DFT results

Within vdW-DF-cx, BrFISc (space group R3m, #160) is found to have an atomic volume of 23 Å³/atom.